| formula | symmetry | system | functional | remark | result |
|---|---|---|---|---|---|
| HfTiFeIr | F-43m | neutral missing Hf atom, supercell size: 32 atoms | PBEsol+DMFT | - | largest paramagnetic-state d-shell local moment at long times 0.876 μ_B; maximum instantaneous local moment of a d shell 1.861 μ_B |
| Ga8Te4Se3S | P1 | Bi atom occupying a Se lattice site (site 2 of 3), 1/6 substitution | rVV10 | - | a 4.033 Å; lattice constant b 6.971 Å; length of lattice vector c 16.84 Å; average of the 3 shortest interatomic distances from the doping site 2.721 Å; change in cell volume per atom 1.659 % |
| TaVMoC2(11-20) slab | R3m | 6.0 Å slab | HSE06 | doubtful: it includes the strain energy of another functional's geometry | surface energy γ 3.26 J m⁻² |
| PdNi5 | P-6m2 | (11-20) surface, 5.1 Å film | HSE06 | doubtful: it includes the strain energy of another functional's geometry | surface energy γ 1.44 J m⁻² |
| Zr2TiN | Immm | neutral H interstitial, supercell size: 36 atoms | r2SCAN | - | maximum atomic displacement in the host lattice 0.077 Å |
| Ti3AuH3 | Pm-3n | neutral C interstitial, 28-atom supercell, elemental reference states | PBEsol | - | formation enthalpy 2.01 eV |
| MoFe2Pt3 | P4/mmm | - | r2SCAN | - | elastic constant C13 168.8 GPa; elastic constant C33 359.3 GPa; elastic constant C44 123.7 GPa; largest on-site spin moment 3.289 μ_B; νH 0.289; polycrystalline longitudinal sound velocity 5.081 km s⁻¹ |
| NaBTiO4 | I-4 | (100) surface, 4.9 Å film | r2SCAN | - | VBM depth below vacuum 5.89 eV |
| antiperovskite Ni3ZnC | - | Si atom occupying a C lattice site, 1/8 substitution | LDA | doubtful: it includes the strain energy of another functional's geometry | substitution energy E_sub 0.53 eV |
| Rb4HfTe4 | I-42m | P substituting for Te, 1 in 16 | LDA | doubtful: it includes the strain energy of another functional's geometry | substitution energy E_sub 2.25 eV |
| MgSc6Ir5(001) slab | Immm | 6.9 Å slab | r2SCAN | - | surface energy γ 1.87 J m⁻² |
| SrLa4Se5(110) slab | I4/mmm | 9.1 Å slab | HSEsol | - | work function φ 2.25 eV |
| Pt2CuAl | P4/mmm | Ag atom occupying an Al lattice site, 1/8 substitution | HSE06 | - | substitution energy E_sub 2.86 eV |
| ordered MnP0.5As0.5 | Pmn21 | neutral antisite P on the Mn sublattice (site 2 of 2), 32-atom supercell, elemental reference states | BEEF-vdW | doubtful: it includes the strain energy of another functional's geometry | formation enthalpy 2.84 eV |
| Ba4Si3GeN8 | P-4 | - | TASK | - | me* 1.00 m_e |
| RuAsSe(001) slab | P21/c | 8.5 Å slab | HSE06 | doubtful | work function φ 4.93 eV |
| Ba4HfO6 | R-3c | Ta substituting for Hf, 1 in 4 | r2SCAN | - | a 10.39 Å; length of lattice vector c 12.91 Å; change in cell volume per atom 0.007 % |
| Hf3Ge | P1 | neutral interstitial Hf, Ge-rich limit, 32-atom supercell | HSE06 | doubtful: it includes the strain energy of another functional's geometry | formation enthalpy 5.30 eV |
| TmCo2B2C(100) slab | I4/mmm | 3.5 Å slab | r2SCAN | - | magnetic moment per atom 0.70 μB/atom |
| Pb4O2SBr2 | C2/m | 2D form, 1L | HSE06 | - | E_vac − E_CBM 3.40 eV |
| Mg2Zn4S5Te | P3 | Ca atom occupying a Mg lattice site (4-fold site), 1/6 substitution | r2SCAN+rVV10 | - | calculated largest gap near EF 2.800 eV; calculated E_LUMO − E_HOMO 2.800 eV |
| BiSbSeTe2 | R-3m | - | rev-vdW-DF2 | - | calculated energy gap 0.00 eV |
| La2GeI2 | R-3m | sheet, 2 layers | LDA | - | calculated energy gap 0.23 eV |
| YGe2NbO8 | I-4m2 | Si substituting for Ge (site 1 of 2), 1 in 8 | r2SCAN | - | calculated largest gap near EF 3.311 eV; calculated E_LUMO − E_HOMO 3.311 eV |